Simulation summary

With DFT (r2SCAN), we obtain for He bound to the Au vacancy in AuAl2 in #225 (He next to 8 Al and 5 Au) a shortest He-Al distance of 2.62 Å, a shortest He-Au distance of 2.97 Å, a distance of He from the nearest ideal Al site (an occupied one) of 2.58 Å and a distance of He from the nearest vacated Au site of 3.0 Å.